Formula & Symmetry & Functional & E_form [eV per atom] \\
\hline
Zr₂ReRh & No. 123 & AM05 & -0.58 \\
WV₂S₆ & No. 148 & rVV10 & -0.87 \\